Simulation summary

## ZnWO4 (P2/c), (001) surface, 12.3 Å film
r2SCAN meta-GGA results
surface energy per unit area: 1.22 J m-2

## O6 Te1 Y2 (R-3), (10-11) facet, film 9.8 angstroms in thickness
DFT (PBEsol) results
average distance from each atom to its closest neighbor: 1.967 angstrom
vertical distance between the film's topmost and bottommost nuclei: 8.318 angstrom
shortest interatomic distance: 1.882 angstrom